Calculated properties

A neutral O interstitial in Ac2O3 in P-3m1 (30-atom cell, Ac-rich) was studied in r²SCAN, where its energy of formation equals 6.22 eV.
Ptᵢ⁰ in La₃Pt₄Ge₄ (lanthanum platinum germanide) in Immm (relative to the pure elements, supercell of 33 atoms) was studied in HSE06 (remark: doubtful: it includes the strain energy of another functional's geometry), where its energy of formation equals -0.38 eV.
Within PBEsol, a neutral P-on-As antisite in Rb2AsP2 in Fmmm (50-atom cell, from the pure elements) is found to have an energy of formation of -0.17 eV.
Within r2SCAN+SOC, Sb_{Ge}⁰ in Hf₂GeSb in P6₃/mmc (relative to the pure elements, supercell of 32 atoms) (remark: doubtful: it includes the strain energy of another functional's geometry) is found to have an energy of formation of 0.58 eV.
Mo_{Nb}⁰ in Nb-W-Mo compound NbW₄Mo₅ in P4/mmm (relative to the pure elements, supercell of 40 atoms) was studied in vdW-DF2 (remark: doubtful: it includes the strain energy of another functional's geometry), where its energy of formation equals 0.11 eV.
Within r²SCAN, V_{O}⁰ in AgCuO₂ (silver copper oxide) in P6₃/mmc (relative to the pure elements, supercell of 32 atoms) is found to have an energy of formation of 1.76 eV.
Within MACE-MPA-0 (machine-learned potential), Pᵢ⁰ in GaAl₆PAs₆ in R3m (relative to the pure elements, supercell of 42 atoms) is found to have an energy of formation of 2.30 eV.
Within PBEsol, V_{Se}⁰ (site 1 of 2) in yttrium sesquiselenide (Y₂Se₃) in C2/m (yttrium-rich, 30 atoms/cell) is found to have an energy of formation of 0.80 eV.